Simulation summary

[r2SCAN meta-GGA] 4H-SiC (P63mc) with P on 6.25% of the Si sites (3.0×10²¹ cm⁻³), periodic array of neutral dopants, site beside 4 C (quasi-cubic), at the undoped r2SCAN lattice, a competing form, moved to the site beside 4 C (hexagonal), site symmetry 3m (remark: not checked against measurements): excess energy over the preferred structure with the dopant on a site of 3m symmetry = 0.06 eV, mean bond distance between the phosphorus atom and its first neighbours = 1.840 Å, length of the shortest bond to phosphorus = 1.836 Å, longest bond length around P = 1.841 Å, shift of P away from its nominal lattice site = 0.01 Å
[r2SCAN meta-GGA] P63mc 4H-SiC with 6.25% Sb occupancy of the Si sublattice (3.0×10²¹ cm⁻³), periodic array of neutral dopants, site beside 4 C (quasi-cubic), at the undoped r2SCAN lattice, a competing form, moved to the site beside 4 C (hexagonal), site symmetry 3m (remark: not checked against measurements): excess energy over the preferred structure with the dopant on a site of 3m symmetry = 0.01 eV, mean bond distance between the antimony atom and its first neighbours = 2.045 Å, length of the shortest bond to antimony = 2.039 Å, longest bond length around Sb = 2.063 Å, shift of Sb away from its nominal lattice site = 0.00 Å
[r2SCAN meta-GGA] aluminum-doped 4H-SiC (P6_3mc) with [Al_Si] = 3.8×10²⁰ cm⁻³ (0.781% of that sublattice), periodic array of neutral dopants, site beside 4 C (hexagonal), at the undoped r2SCAN lattice, a competing form, moved to the site beside 4 C (quasi-cubic), site symmetry 3m (remark: not checked against measurements): excess energy over the preferred structure with the dopant on a site of 3m symmetry = 0.00 eV, mean bond distance between the aluminum atom and its first neighbours = 1.976 Å, length of the shortest bond to aluminum = 1.974 Å, longest bond length around Al = 1.976 Å, shift of Al away from its nominal lattice site = 0.00 Å
[r2SCAN meta-GGA] 4H-SiC (P63mc) with As on 6.25% of the Si sites (3.0×10²¹ cm⁻³), periodic array of neutral dopants, site beside 4 C (quasi-cubic), at the undoped r2SCAN lattice, a competing form, moved to the site beside 4 C (hexagonal), site symmetry 3m (remark: not checked against measurements): excess energy over the preferred structure with the dopant on a site of 3m symmetry = 0.10 eV, mean bond distance between the arsenic atom and its first neighbours = 1.935 Å, length of the shortest bond to arsenic = 1.934 Å, longest bond length around As = 1.940 Å, shift of As away from its nominal lattice site = 0.01 Å
[r2SCAN meta-GGA] gallium-doped 4H-SiC (P6_3mc) with [Ga_Si] = 7.6×10²⁰ cm⁻³ (1.56% of that sublattice), periodic array of neutral dopants, site beside 4 C (hexagonal), at the undoped r2SCAN lattice, a competing form, moved to the site beside 4 C (quasi-cubic), site symmetry 3m (remark: not checked against measurements): excess energy over the preferred structure with the dopant on a site of 3m symmetry = 0.05 eV, mean bond distance between the gallium atom and its first neighbours = 1.997 Å, length of the shortest bond to gallium = 1.988 Å, longest bond length around Ga = 2.000 Å, shift of Ga away from its nominal lattice site = 0.01 Å
[r2SCAN meta-GGA] N-doped Si (Fd-3m, 3.9×10²⁰ cm⁻³, 0.781 at.% substitutional N), periodic array of neutral dopants, at the undoped r2SCAN lattice, a competing form, site symmetry -43m (remark: not checked against measurements): excess energy over the preferred structure with the dopant on a site of 3m symmetry = 0.17 eV, mean bond distance between the nitrogen atom and its first neighbours = 2.043 Å, shift of N away from its nominal lattice site = 0.00 Å
[r2SCAN meta-GGA] P63mc 4H-SiC with 2.08% As occupancy of the Si sublattice (1.0×10²¹ cm⁻³), periodic array of neutral dopants, site beside 4 C (quasi-cubic), at the undoped r2SCAN lattice, a competing form, moved to the site beside 4 C (hexagonal), site symmetry 3m (remark: not checked against measurements): excess energy over the preferred structure with the dopant on a site of 3m symmetry = 0.03 eV, mean bond distance between the arsenic atom and its first neighbours = 1.932 Å, length of the shortest bond to arsenic = 1.930 Å, longest bond length around As = 1.940 Å, shift of As away from its nominal lattice site = 0.01 Å
[r2SCAN meta-GGA] P63mc 4H-SiC with 6.25% Ge occupancy of the C sublattice (3.0×10²¹ cm⁻³), periodic array of neutral dopants, site beside 4 Si (hexagonal), at the undoped r2SCAN lattice, a competing form, moved to the site beside 4 Si (quasi-cubic), site symmetry 3m (remark: not checked against measurements): excess energy over the preferred structure with the dopant on a site of 3m symmetry = 0.04 eV, mean bond distance between the germanium atom and its first neighbours = 2.116 Å, length of the shortest bond to germanium = 2.110 Å, longest bond length around Ge = 2.133 Å, shift of Ge away from its nominal lattice site = 0.08 Å
[r2SCAN meta-GGA] ZnO (space group P6_3mc) doped with 8.8×10²⁰ cm⁻³ of Sb replacing 2.08% of the Zn atoms, periodic array of neutral dopants, at the undoped r2SCAN lattice, a competing form, site symmetry 1 (remark: not checked against measurements): excess energy over the preferred structure with the dopant on a site of 3m symmetry = 0.03 eV, mean bond distance between the antimony atom and its first neighbours = 2.116 Å, length of the shortest bond to antimony = 2.043 Å, longest bond length around Sb = 2.170 Å, shift of Sb away from its nominal lattice site = 0.28 Å
[r2SCAN meta-GGA] 4H-SiC (P63mc) with B on 0.781% of the Si sites (3.8×10²⁰ cm⁻³), periodic array of neutral dopants, site beside 4 C (hexagonal), at the undoped r2SCAN lattice, a competing form, moved to the site beside 4 C (quasi-cubic), site symmetry 3m (remark: not checked against measurements): excess energy over the preferred structure with the dopant on a site of 3m symmetry = 0.03 eV, mean bond distance between the boron atom and its first neighbours = 1.765 Å, length of the shortest bond to boron = 1.743 Å, longest bond length around B = 1.772 Å, shift of B away from its nominal lattice site = 0.03 Å
[r2SCAN meta-GGA] germanium-doped 4H-SiC (P6_3mc) with [Ge_C] = 3.8×10²⁰ cm⁻³ (0.781% of that sublattice), periodic array of neutral dopants, site beside 4 Si (quasi-cubic), at the undoped r2SCAN lattice, a competing form, moved to the site beside 4 Si (hexagonal), site symmetry 3m (remark: not checked against measurements): excess energy over the preferred structure with the dopant on a site of 3m symmetry = 0.02 eV, mean bond distance between the germanium atom and its first neighbours = 2.162 Å, length of the shortest bond to germanium = 2.157 Å, longest bond length around Ge = 2.177 Å, shift of Ge away from its nominal lattice site = 0.00 Å
[r2SCAN meta-GGA] germanium-doped 4H-SiC (P6_3mc) with [Ge_Si] = 7.6×10²⁰ cm⁻³ (1.56% of that sublattice), periodic array of neutral dopants, site beside 4 C (hexagonal), at the undoped r2SCAN lattice, a competing form, moved to the site beside 4 C (quasi-cubic), site symmetry 3m (remark: not checked against measurements): excess energy over the preferred structure with the dopant on a site of 3m symmetry = 0.03 eV, mean bond distance between the germanium atom and its first neighbours = 1.955 Å, length of the shortest bond to germanium = 1.954 Å, longest bond length around Ge = 1.957 Å, shift of Ge away from its nominal lattice site = 0.01 Å
[r2SCAN meta-GGA] P63mc 4H-SiC with 2.08% Ge occupancy of the C sublattice (1.0×10²¹ cm⁻³), periodic array of neutral dopants, site beside 4 Si (quasi-cubic), at the undoped r2SCAN lattice, a competing form, moved to the site beside 4 Si (hexagonal), site symmetry 3m (remark: not checked against measurements): excess energy over the preferred structure with the dopant on a site of 3m symmetry = 0.00 eV, mean bond distance between the germanium atom and its first neighbours = 2.163 Å, length of the shortest bond to germanium = 2.159 Å, longest bond length around Ge = 2.176 Å, shift of Ge away from its nominal lattice site = 0.00 Å
[r2SCAN meta-GGA] P63mc 4H-SiC with 2.78% P occupancy of the Si sublattice (1.3×10²¹ cm⁻³), periodic array of neutral dopants, site beside 4 C (quasi-cubic), at the undoped r2SCAN lattice, a competing form, moved to the site beside 4 C (hexagonal), site symmetry 3m (remark: not checked against measurements): excess energy over the preferred structure with the dopant on a site of 3m symmetry = 0.05 eV, mean bond distance between the phosphorus atom and its first neighbours = 1.830 Å, length of the shortest bond to phosphorus = 1.828 Å, longest bond length around P = 1.836 Å, shift of P away from its nominal lattice site = 0.01 Å
[r2SCAN meta-GGA] SiGe (space group F-43m) doped with 7.3×10²⁰ cm⁻³ N occupying 3.12% of the Ge sublattice, ordered alloy, periodic array of neutral dopants, at the undoped r2SCAN lattice, a competing form, site symmetry -43m (remark: not checked against measurements): excess energy over the preferred structure with the dopant on a site of 3m symmetry = 0.32 eV, mean bond distance between the nitrogen atom and its first neighbours = 2.048 Å, shift of N away from its nominal lattice site = 0.00 Å
[r2SCAN meta-GGA] InGaZnO4 (R3m) with F on 1.56% of the O sites (7.7×10²⁰ cm⁻³), crystal with Ga and Zn in separate layers, periodic array of neutral dopants, site beside 1 Ga and 3 Zn, at the undoped r2SCAN lattice, a competing form, moved to the site beside 1 Ga and 3 In, site symmetry 3m (remark: not checked against measurements): excess energy over the preferred structure with the dopant on a site of 3m symmetry = 0.13 eV, mean bond distance between the fluorine atom and its first neighbours = 2.276 Å, length of the shortest bond to fluorine = 2.209 Å, longest bond length around F = 2.298 Å, shift of F away from its nominal lattice site = 0.03 Å
[r2SCAN meta-GGA] 4H-SiC (P63mc) with N on 2.08% of the Si sites (1.0×10²¹ cm⁻³), periodic array of neutral dopants, site beside 4 C (hexagonal), at the undoped r2SCAN lattice, third-lowest competing form, moved to the site beside 4 C (quasi-cubic), site symmetry 3m (remark: not checked against measurements): excess energy over the preferred structure with the dopant on a site of 3m symmetry = 0.43 eV, mean bond distance between the nitrogen atom and its first neighbours = 1.772 Å, length of the shortest bond to nitrogen = 1.719 Å, longest bond length around N = 1.789 Å, shift of N away from its nominal lattice site = 0.03 Å, magnetic moment per dopant atom = 0.93 μ_B
[r2SCAN meta-GGA] P63mc 4H-SiC with 2.78% In occupancy of the C sublattice (1.3×10²¹ cm⁻³), periodic array of neutral dopants, site beside 4 Si (hexagonal), at the undoped r2SCAN lattice, a competing form, moved to the site beside 4 Si (quasi-cubic), site symmetry 3m (remark: not checked against measurements): excess energy over the preferred structure with the dopant on a site of 3m symmetry = 0.10 eV, mean bond distance between the indium atom and its first neighbours = 2.268 Å, length of the shortest bond to indium = 2.245 Å, longest bond length around In = 2.276 Å, shift of In away from its nominal lattice site = 0.07 Å, magnetic moment per dopant atom = 0.72 μ_B
[r2SCAN meta-GGA] P63mc 4H-SiC with 2.08% Al occupancy of the Si sublattice (1.0×10²¹ cm⁻³), periodic array of neutral dopants, site beside 4 C (hexagonal), at the undoped r2SCAN lattice, a competing form, moved to the site beside 4 C (quasi-cubic), site symmetry 3m (remark: not checked against measurements): excess energy over the preferred structure with the dopant on a site of 3m symmetry = 0.01 eV, mean bond distance between the aluminum atom and its first neighbours = 1.975 Å, length of the shortest bond to aluminum = 1.974 Å, longest bond length around Al = 1.979 Å, shift of Al away from its nominal lattice site = 0.01 Å
[r2SCAN meta-GGA] P63mc 4H-SiC with 2.08% Bi occupancy of the Si sublattice (1.0×10²¹ cm⁻³), periodic array of neutral dopants, site beside 4 C (quasi-cubic), at the undoped r2SCAN lattice, a competing form, moved to the site beside 4 C (hexagonal), site symmetry 3m (remark: not checked against measurements): excess energy over the preferred structure with the dopant on a site of 3m symmetry = 0.14 eV, mean bond distance between the bismuth atom and its first neighbours = 2.154 Å, length of the shortest bond to bismuth = 2.153 Å, longest bond length around Bi = 2.158 Å, shift of Bi away from its nominal lattice site = 0.01 Å
[r2SCAN meta-GGA] diamond (Fd-3m) with N on 1.56% of the C sites (2.8×10²¹ cm⁻³), periodic array of neutral dopants, at the undoped r2SCAN lattice, a competing form, site symmetry -43m (remark: not checked against measurements): excess energy over the preferred structure with the dopant on a site of 3m symmetry = 0.83 eV, mean bond distance between the nitrogen atom and its first neighbours = 1.593 Å, shift of N away from its nominal lattice site = 0.00 Å